Relaxed structures from a DFT study of the reaction HCl* → Cl* + H* on Ru/Si-terminated CsCl-type RuSi(110) precovered with 8.2 Cl per nm²

They can include metastable forms and reference structures, such as a clean host or a free molecule. Learned potentials proposed many of the starting structures, and made any amorphous part.

A slab (Cl8Ru32Si32), relaxed in rev-vdW-DF2 with the first 32 atoms held:
72
Lattice="10.1525 0 0 -3.3842 9.5719 0 0 0 22.5" pbc="T T F"
Ru 0.846 1.196 6
Si 3.384 1.196 6
Ru 5.922 1.196 6
Si 8.46 1.196 6
Si 0 3.59 6
Ru 2.538 3.59 6
Si 5.076 3.59 6
Ru 7.614 3.59 6
Ru -0.846 5.982 6
Si 1.692 5.982 6
Ru 4.23 5.982 6
Si 6.768 5.982 6
Si -1.692 8.375 6
Ru 0.846 8.375 6
Si 3.384 8.375 6
Ru 5.922 8.375 6
Si 0 0 8.072
Ru 2.538 0 8.072
Si 5.076 0 8.072
Ru 7.614 0 8.072
Ru -0.846 2.393 8.072
Si 1.692 2.393 8.072
Ru 4.23 2.393 8.072
Si 6.768 2.393 8.072
Si -1.692 4.786 8.072
Ru 0.846 4.786 8.072
Si 3.384 4.786 8.072
Ru 5.922 4.786 8.072
Ru -2.538 7.179 8.072
Si 0 7.179 8.072
Ru 2.538 7.179 8.072
Si 5.076 7.179 8.072
Ru 5.929 1.204 10.028
Ru 7.609 3.583 10.024
Ru -0.862 5.992 10.035
Ru 0.86 8.377 10.019
Ru 0.879 1.167 10.08
Si 8.468 1.188 10.132
Ru 2.495 3.602 10.103
Si 5.081 3.59 10.122
Ru 4.208 6.001 10.098
Ru 5.963 8.343 10.08
Si 3.404 1.145 10.212
Si -0.029 3.646 10.198
Si 1.615 6.02 10.249
Si 6.822 5.975 10.237
Si -1.637 8.354 10.242
Si 3.347 8.387 10.191
Ru 7.622 0.024 12.067
Ru 4.279 2.425 12.083
Si 6.791 2.383 12.079
Ru 9.286 2.377 12.056
Ru 5.92 4.725 12.089
Si 3.295 4.853 12.139
Ru 0.75 4.781 12.186
Ru 2.504 7.271 12.162
Ru -0.795 9.55 12.204
Si -3.331 9.556 12.25
Si 1.732 2.366 12.304
Si 5.086 7.162 12.304
Ru 7.608 7.189 12.258
Si 5.121 0.127 12.797
Si 8.38 4.71 12.846
Si 0.045 7.102 12.918
Cl 4.442 4.081 14.096
Cl 9.234 0.733 14.17
Cl 1.317 3.378 14.297
Cl 3.951 7.27 14.268
Cl 7.282 7.378 14.591
Cl 5.239 0.519 14.876
Cl 8.188 4.2 14.884
Cl 0.324 7.063 14.999
